Computed values

Formula  Space group  Theory  Remark  top zone-centre optical mode [cm-1]
ordered ScTa₀.₁Nb₀.₉O₄  C2  DFT-r2SCAN  without LO-TO splitting  828